Formula & Space group & System & Method & Remark & Result \\
\hline
hexagonal HoHSe & P-6m2 & - & r2SCAN & - & area fraction of the most intense Raman line in per cent 96 \\
tetragonal Fe3S & I-4 & - & r²SCAN + SOC & - & magnetocrystalline anisotropy constant 0.060 MJ/m³; magnetocrystalline energy 0.0062 meV per magnetic atom \\
rhombohedral GeSb2Te4(0001) with a bcc Cr(111) overlayer & - & - & r²SCAN+rVV10 with HSE06 band edges & this method failed a lab check: a barrier's change between two metals on one substrate & n-type Schottky barrier -0.02 eV; p-type Schottky barrier 0.15 eV \\
triclinic (O2)FeF6 & P-1 & - & r²SCAN+rVV10 & - & E_hull 0.0 meV per atom; cohesive energy 3.19 eV/atom; density ρ 3.15 g/cm^3 \\
rhombohedral RbTeF6 & R-3m & - & r²SCAN shifted to the HSE06 gap & - & long-wavelength limit of the optical refractive index n_∞ 1.60; optical dielectric constant 2.55; optical constant n at 589 nm 1.33; Δn (long-wavelength limit) 0.050; refractive-index anisotropy at 589 nm 0.110; lowest photon energy with direct absorption coefficient α_dir ≥ 1 μm⁻¹ 1.60 eV \\
orthorhombic Sr2Sn & Pnma & point defect B_Sn & HSE06 & - & charge-state transition level (0/-) referenced to the VBM 0.43 eV; charge-state transition level (0/-) under the CBM 0.16 eV \\
monoclinic VSe3 & P21/m & - & r2SCAN & - & paramagnetic Curie temperature θ_p -183 K \\
Pbcn Mo2C(010) on Ima2 Ca2Ga2O5(010) & - & - & r²SCAN+rVV10 & this method failed a lab check: work of separation & separation work 2.23 J m⁻² \\
orthorhombic V2RhIr & Amm2 & - & r²SCAN + SOC & - & magnetocrystalline anisotropy constant 0.062 MJ/m³; magnetocrystalline energy 0.010 meV per magnetic atom \\
Sr5Sn2As & I4/mcm & - & r2SCAN & - & interstitial electron count per f.u. 0.35 \\
amorphous Al-Si-La-O-N (cation ratio Al:Si:La = 49:34:17, N/(N+O) = 0.08) & - & - & r²SCAN+U with HSE06's shift & a learned potential made the glass & calculated Tauc optical gap 5.349 eV; index of refraction (n) for 633 nm light 1.734 \\
monoclinic RbPa2SbS8 & Cm & - & r²SCAN+rVV10 shifted to the HSE06 gap & - & 589 nm absorption coefficient due to k-conserving transitions 13 per μm \\
trigonal GdGeSbO6 & P312 & - & r²SCAN + SOC & - & magnetocrystalline anisotropy constant -0.024 MJ/m³; magnetocrystalline energy -0.017 meV per magnetic atom \\
hexagonal Ba4Ta2O9 & P63/m & point defect Cl_O, 12i site at (0.11, 0.36, 0.61), under the growth conditions most favorable for the defect & r²SCAN with HSE06 band edges & further charges may be stable & formation energy ΔE_f with the Fermi level at the center of the bandgap 0.62 eV \\
orthorhombic NaAlP2S6 & Fdd2 & - & r2SCAN & - & square root of the per-axis mean-square displacement (MSD) of Na at 298 K 0.163 Å; square root of the per-axis mean-square displacement (MSD) of Al at 298 K 0.111 Å; square root of the per-axis mean-square displacement (MSD) of P at 298 K 0.106 Å; square root of the per-axis mean-square displacement (MSD) of S at 298 K 0.122 Å \\
BiB2O4F & P32 & O on F's site & r²SCAN with HSE06 band edges & - & no. of unpaired e⁻ (charge +3) 0.00; no. of unpaired e⁻ (charge +2) 1 \\